GaLiSi₂O₆ in C2, No. 5, temperature: 1200 by PET-MAD corrected by r2SCAN → mean linear thermal expansion from 300 K to 1200 K in dynamics under a potential corrected by DFT -0.3 10⁻⁶/K, largest less least expansion among the cell's axes, from 300 K to 1200 K, in dynamics under a potential corrected by DFT 8.2 10⁻⁶/K, size of the mean linear thermal expansion from 300 to 1200 K 0.3 10⁻⁶/K
Er₄Ba₃O₉ in R32, No. 155 by PET-OMat corrected by r2SCAN, by classical dynamics → mean linear thermal expansion from 300 K to 1200 K in dynamics under a potential corrected by DFT 11.1 10⁻⁶/K
Li2La2Ti3O10 in I4/mmm by PET-MAD corrected by r2SCAN → mean linear thermal expansion from 300 K to 1200 K in dynamics under a potential corrected by DFT 14.9 10⁻⁶/K, size of the mean linear thermal expansion from 300 to 1200 K 14.9 10⁻⁶/K
TaVO5 in Cmcm, temperature: 1200 by PET-MAD corrected by r2SCAN → mean linear thermal expansion from 300 K to 1200 K in dynamics under a potential corrected by DFT -2.8 10⁻⁶/K, largest less least expansion among the cell's axes, from 300 K to 1200 K, in dynamics under a potential corrected by DFT 5.7 10⁻⁶/K, size of the mean linear thermal expansion from 300 to 1200 K 2.8 10⁻⁶/K